Simulation summary

compound  case  method  remark  ¹¹⁵In nuclear quadrupole coupling constant (C_Q) [MHz]
low-density a-InGaZnO4 (ρ = 5.53 g/cm³)  In atom (bonded to 5 O; to 6 O without the defect; 2.47 Å from the defect) at an O vacancy (charge +2; the missing O was bonded to 2 In and 1 Ga; nearest metals In at 2.5 Å, Ga at 3.0 Å, In at 3.0 Å, Zn at 3.1 Å and In at 3.3 Å)  LAK on r²SCAN geometries  such values missed their lab check, which had only other elements; a learned potential made the glass  242